Within r2SCAN+rVV10, the reaction O-H* + MoCl5 → O-MoCl4* + HCl at a full inhibitor layer of (3-aminopropyl)triethoxysilane (bound by APTES + H* → SiC7H18NO2* + C2H6O; 1.4 per nm²), less one molecule per cell, on a-SiO<sub>2</sub> with a surface OH coverage of 4.1 per nm² (1.45 nm² surface unit cell) (remark: an unconfirmed saddle; one patch of a glass that a learned potential made; the slab has a lower form) is found to have a reacting H-Cl distance at the transition state of 1.47 Å, a reacting Mo-O distance at the transition state of 1.97 Å, a reacting O-H distance at the transition state of 1.30 Å and a reacting Mo-Cl distance at the transition state of 2.78 Å.